DFT results

compound & space group & experimental value & method & remark & result \\
\hline
AlInP₂ (001) [zincblende (100)]/sodium chloride (100) heterostructure & - & - & r²SCAN+rVV10 with HSE06 band edges & - & valence band step from NaCl to AlInP₂ 3.68 eV; conduction band step from NaCl to AlInP₂ -0.816 eV \\
aluminum antimonide (110)/hexaindium heptasulfide (100) & - & - & r²SCAN+rVV10 & - & interfacial work of separation 0.840 J m-2; shortest nearest-neighbour distance across the interface 2.25 angstrom; interface dipole potential step ΔV -0.531 eV \\
potassium magnesium fluoride (100)/potassium zinc fluoride (100) & - & - & r²SCAN+rVV10 & - & interfacial work of separation 1.41 J m-2; shortest nearest-neighbour distance across the interface 1.96 angstrom; interface dipole potential step ΔV 1.11 eV \\
calcium dialuminate (110)/tin monoxide (001) heterostructure & - & - & r²SCAN+rVV10 with HSE06 band edges & - & valence band step from SnO to CaAl₄O₇ -3.39 eV; conduction band step from SnO to CaAl₄O₇ 2.25 eV \\
monolayer MoSSe (Se side down)/scandium (0001) interface & - & - & r²SCAN+rVV10 & the sheet didn't stay whole & work of adhesion W_adh for rigid separation 2.29 J m-2; vertical distance between the monolayer and the surface 2.02 angstrom; contact work function 3.86 eV; vacuum level change (sheet-covered minus bare surface) 1.14 eV \\
dititanium nitride (110)/copper (110) & - & - & r²SCAN+rVV10 & - & interfacial work of separation 3.97 J m-2; shortest nearest-neighbour distance across the interface 2.45 angstrom; contact potential V_c -1.04 eV \\
ScAlN₂ (100) [wurtzite (11-20)]/monoclinic HZO (102) [ferroelectric hafnia (210)] heterostructure, lattice match 3 & - & - & r²SCAN+rVV10 with HSE06 band edges & - & valence band step from HfZrO₄ to ScAlN₂ 1.38 eV; conduction band step from HfZrO₄ to ScAlN₂ -0.127 eV \\
Ibam SiSe2(110) on Pnma GeSe(100) & - & - & r²SCAN+rVV10 & - & interfacial work of separation 0.201 J m-2; shortest nearest-neighbour distance across the interface 3.35 angstrom; interface dipole potential step ΔV -0.155 eV \\
sodium lutetium sulfide (101̄4)/InSbS₃ (001) heterostructure & - & - & r²SCAN+rVV10 with HSE06 band edges & - & valence band step from InSbS₃ to NaLuS₂ 0.540 eV; conduction band step from InSbS₃ to NaLuS₂ 1.64 eV \\
junction between Al₀.₅₆₂₅Ga₀.₄₃₇₅As₀.₃₇₅P₀.₆₂₅ and In₀.₂₅Ga₀.₇₅As₀.₃₇₅P₀.₆₂₅ grown on AlP(001) & - & - & HSE06 + SOC & - & conduction band step from Al₀.₅₆₂₅Ga₀.₄₃₇₅As₀.₃₇₅P₀.₆₂₅ to In₀.₂₅Ga₀.₇₅As₀.₃₇₅P₀.₆₂₅ 0.251 eV; valence band step from In₀.₂₅Ga₀.₇₅As₀.₃₇₅P₀.₆₂₅ to Al₀.₅₆₂₅Ga₀.₄₃₇₅As₀.₃₇₅P₀.₆₂₅ -0.455 eV; calculated band gap E_g of Al₀.₅₆₂₅Ga₀.₄₃₇₅As₀.₃₇₅P₀.₆₂₅ 1.95 eV; calculated band gap E_g of In₀.₂₅Ga₀.₇₅As₀.₃₇₅P₀.₆₂₅ 1.75 eV \\
tantalum (110)/cesium sulfide (001) & - & - & r²SCAN+rVV10 & this method failed a lab check: work of separation & interfacial work of separation 1.20 J m-2 \\
Ba3Ni on amorphous ZrO2 & - & - & DFT (r2SCAN) & a learned potential made the glass & vacuum work function of the electrode cleaved from the insulator 2.34 eV \\
I-4 BAsO4(100) on I4/mmm Ba2HfS4(001) & - & - & r²SCAN+rVV10 & - & interfacial work of separation 0.411 J m-2; shortest nearest-neighbour distance across the interface 2.30 angstrom; interface dipole potential step ΔV 2.03 eV \\
zirconium trisulfide (001)/calcium tungstate (001) heterostructure & - & - & r²SCAN+rVV10 with HSE06 band edges & - & valence band step from CaWO₄ to ZrS₃ 1.96 eV; conduction band step from CaWO₄ to ZrS₃ -1.66 eV \\
β-gallia-structured gallium oxide (100) with a gold (111) overlayer & - & - & r²SCAN+rVV10 & this method failed a lab check: a work of adhesion's change between two substrates & interfacial work of separation 0.650 J m-2; work of adhesion (limited to the metal's work of cohesion) 0.652 J m-2; equilibrium wetting angle θ_eq 118 ° \\
zirconium (0001)/SrCaSi (001) & - & - & r²SCAN+rVV10 & - & shortest nearest-neighbour distance across the interface 2.79 angstrom; interface dipole potential step ΔV 2.14 eV \\
Cmcm Nb2B3(010) on P42/mnm ZnF2(110) & - & - & r²SCAN+rVV10 with HSE06 band edges & this method failed a lab check: a barrier's change between two metals on one substrate & n-type barrier height 0.885 eV; p-type barrier height 5.27 eV \\
copper contact on Ga₂AsSb (001) & - & - & r²SCAN with HSE06 band edges & this method failed a lab check: a barrier's change between two contacts on one III–V crystal; this method failed a lab check: a barrier's change between two nitrides or other such compounds on Si or Ge & n-type barrier height 0.157 eV; p-type barrier height 0.254 eV \\
platinum diselenide (0001)/AlGaN₂ (110) [wurtzite (10-10)] & - & - & r²SCAN+rVV10 & this method failed a lab check: work of separation & interfacial work of separation 0.560 J m-2 \\
cadmium chloride (0001)/aluminum carbide (0001), lattice match 2 & - & - & r²SCAN+rVV10 & - & interfacial work of separation 0.255 J m-2; shortest nearest-neighbour distance across the interface 3.23 angstrom; interface dipole potential step ΔV -0.0182 eV \\
magnesium (101̄1)/samarium oxysulfide (011̄1) & - & - & r²SCAN+rVV10 & this method failed a lab check: work of separation & interfacial work of separation 0.804 J m-2 \\
yttrium antimonide contact on silicon (001) & - & - & r²SCAN with HSE06 band edges & this method failed a lab check: a barrier's change between two nitrides or other such compounds on Si or Ge & n-type barrier height 0.658 eV; p-type barrier height 0.461 eV \\
Fm-3m HfC(100) on Fm-3m HoTe(100) & - & - & r²SCAN+rVV10 & - & interfacial work of separation 1.05 J m-2; shortest nearest-neighbour distance across the interface 2.39 angstrom; contact potential V_c 0.766 eV \\
silica (100) [P4₁2₁2]/cadmium telluride (100) heterostructure & - & the interface of SiO2 with CdTe: valence band offset = 4.7 eV (CdTe's edge is the higher, (111) face) & r²SCAN+rVV10 with HSE06 band edges & - & valence band step from CdTe to SiO₂ -4.05 eV; conduction band step from CdTe to SiO₂ 2.22 eV \\
junction between AlGaAs (Al fraction 0.75) and gallium arsenide grown on GaAs(001) & - & - & HSE06 + SOC & - & conduction band step from Al₀.₇₅Ga₀.₂₅As to GaAs -0.223 eV; valence band step from GaAs to Al₀.₇₅Ga₀.₂₅As -0.434 eV; calculated band gap E_g of Al₀.₇₅Ga₀.₂₅As 1.96 eV; calculated band gap E_g of GaAs 1.30 eV \\
tetragonal PrOs₂Si₂ & I4/mmm, no. 139 & - & DFT (r2SCAN) & - & B_0 150 GPa \\
cadmium diarsenide (100)/rhombohedral alumina (0001) heterostructure & - & - & r²SCAN+rVV10 with HSE06 band edges & - & valence band step from Al₂O₃ to CdAs₂ 4.41 eV; conduction band step from Al₂O₃ to CdAs₂ -2.88 eV \\
P-6m2 WN(0001) on R3m GeTe(11-20) & - & - & r²SCAN+rVV10 & - & shortest nearest-neighbour distance across the interface 2.49 angstrom; interface dipole potential step ΔV 0.556 eV \\
Pm-3m YPd3(111) on R-3 CaSnF6(01-12) & - & - & r²SCAN+rVV10 & - & shortest nearest-neighbour distance across the interface 2.29 angstrom; interface dipole potential step ΔV 0.333 eV \\
tantalum dioxide (101)/hexagonal copper aluminum oxide (112̄0), lattice match 2 & - & - & r²SCAN+rVV10 & this method failed a lab check: work of separation & interfacial work of separation 1.67 J m-2 \\
LaRu₂ (100)/copper (100), lattice match 2 & - & - & r²SCAN+rVV10 & - & interfacial work of separation 3.03 J m-2; shortest nearest-neighbour distance across the interface 2.50 angstrom; contact potential V_c -0.871 eV \\
ε-TaN-structured tantalum nitride (101̄1) with an iron (110) overlayer & - & - & r²SCAN+rVV10 & - & interfacial work of separation 3.71 J m-2; work of adhesion (limited to the metal's work of cohesion) 3.71 J m-2; equilibrium wetting angle θ_eq 72.2 °; interface distance d_int 1.55 angstrom \\